DFT results

formula	space group	case	theory	remark	result
As2Se3 glass	-	reaction As-Se + HCl → As-Cl + H-Se of one molecule with one As-Se bond, for cleavage of one 2.43 Å bond chosen for its low transition- and final-state energies, with attack on As bound to 3 Se and the leaving Se bridging 2 As at 88°	r2SCAN+rVV10	this method missed its lab check on reaction energies; a learned potential made the glass	overall reaction energy from the free gas molecule and guest-free glass to the product (negative if downhill) -0.27 eV
diamond cubic Si	No. 227	Pt substitutional adjacent to an In substitutional (Pt_Si–In_Si), spin magnetic moments of 0 and 1 μB in charge states +1 and 0, respectively	DD-r2SCAN	-	configuration-coordinate difference ΔQ between the q = +1 and q = 0 equilibrium geometries 2.85 amu^½ Å; peak atomic displacement for the +1/0 charge-state pair 0.15 Å
Ga7AlAs8	No. 216	Ta-for-Al substitution (Ta_Al), atomically ordered alloy	r2SCAN with HSE06 band edges	a further charge may be stable	minimum stable charge state 0.00 e
conversion of CuI(g) and SiCl3(g) into Cu(g) and SiCl3I(g) via abstraction	-	-	transition-state theory with Eckart tunneling on ωB97M-V//ωB97X-D3(BJ)	not checked against measurements; overstated, as the saddle lies below the reactants	log10 of the per-collision reaction probability at 100 °C in the high-pressure limit -1.1; log10 of the per-collision reaction probability at 200 °C in the high-pressure limit -1.9; log10 of the per-collision reaction probability at 300 °C in the high-pressure limit -2.4; log10 of the per-collision reaction probability at 400 °C in the high-pressure limit -2.8